compound & theory & result \\
\hline
GaIn$_{3}$Sb$_{4}$ under −0.3% strain & golden rule with model ε(q) on k·p from HSE with spin-orbit coupling, exact exchange interpolated by composition & log10 of the direct hole Auger coefficient Cp -26.36 cm⁶/s \\
InSb under +0.4% strain & golden rule with model ε(q) on k·p from HSE with spin-orbit coupling, exact exchange interpolated by composition & log10 of the direct hole Auger coefficient Cp -26.03 cm⁶/s \\
GaIn$_{3}$As$_{3}$P under −1% strain & VASP (HSE06, coarse mesh) & log10 of the direct hole Auger coefficient Cp -28.42 cm⁶/s; height of the lowest X or L valley 0.468 eV \\